According to ωB97M-V//ωB97X-D3(BJ), gaseous RhOF2 (name: difluorooxorhodium) (remark: not checked against measurements; a ground state's spin is unsure) has an adiabatic ionization energy of 11.48 eV.
At the ωB97M-V//ωB97X-D3(BJ) level, gaseous Rh(C2Me2) (name: (2-butyne)rhodium) (remark: not checked against measurements; a ground state's spin is unsure) shows an adiabatic ionization energy of 6.83 eV.
At the ωB97M-V//ωB97X-D3(BJ) level, gaseous Ru (name: ruthenium atom) (remark: not checked against measurements; an atom's spin-orbit lowering may be too small) shows an adiabatic ionization energy of 6.88 eV.
According to ωB97M-V//ωB97X-D3(BJ), gaseous GaBr2(NCMe) (name: (acetonitrile)dibromogallium) (remark: not checked against measurements) has an adiabatic ionization energy of 6.21 eV.
According to ωB97M-V//ωB97X-D3(BJ), gaseous C10H14 (SMILES C=C1C(C)=C(C)C(C)=C1C) (remark: not checked against measurements) has an adiabatic ionization energy of 7.05 eV.
At the PBE0-D3(BJ)//ωB97X-D3(BJ) level, gaseous CrOCl (name: chlorooxochromium) (remark: not checked against measurements; a ground state's spin is unsure) shows an adiabatic ionization energy of 9.28 eV.
At the B2GP-PLYP-D3(BJ)//ωB97X-D3(BJ) level, gaseous InCl(OiPr) (name: chloro(isopropoxo)indium) (remark: not checked against measurements; the ion is at best metastable) shows an adiabatic ionization energy of 7.46 eV.
At the ωB97M-V//ωB97X-D3(BJ) level, gaseous C2H4Cl3Si2 (SMILES Cl[Si]1C[Si](Cl)(Cl)C1) (remark: not checked against measurements) shows an adiabatic ionization energy (the cation is rearranged) of 7.09 eV.
At the B2GP-PLYP-D3(BJ)//ωB97X-D3(BJ) level, gaseous ScF2 (name: scandium difluoride) (remark: this method's mean absolute error is over its lab check's limit) shows an adiabatic ionization energy of 7.05 eV.
According to r2SCAN-D4//ωB97X-D3(BJ), gaseous SiFBr2 (name: dibromofluorosilyl radical) has an adiabatic ionization energy of 8.03 eV.
According to B2GP-PLYP-D3(BJ)//ωB97X-D3(BJ), gaseous Rh(CO)3(NO) (name: tricarbonyl(nitrosyl)rhodium) (remark: not checked against measurements) has an adiabatic ionization energy of 8.67 eV and a vertical electron affinity of 0.15 eV.
At the PBE0-D3(BJ)//ωB97X-D3(BJ) level, gaseous CCl3Br (name: bromotrichloromethane) (remark: not checked against measurements) shows an adiabatic ionization energy (the cation is in loosely held pieces) of 10.00 eV, an adiabatic electron affinity of 1.54 eV and an anion vertical detachment energy of 2.90 eV.
According to ωB97M-V//ωB97X-D3(BJ), gaseous TaF4(AsH3) (name: (arsine)tetrafluorotantalum) (remark: not checked against measurements) has an adiabatic ionization energy of 6.70 eV.
At the B2GP-PLYP-D3(BJ)//ωB97X-D3(BJ) level, gaseous TiO (name: titanium monoxide) (remark: this method's mean absolute error is over its lab check's limit) shows an adiabatic ionization energy of 6.81 eV.
At the r2SCAN-D4//ωB97X-D3(BJ) level, gaseous C6H5I (name: iodobenzene) shows an adiabatic ionization energy of 8.43 eV.
At the r2SCAN-D4//ωB97X-D3(BJ) level, gaseous AlH(OH)2 (name: hydridodihydroxoaluminium) (remark: not checked against measurements; a structure keeps a stray imaginary mode) shows an adiabatic ionization energy of 10.37 eV.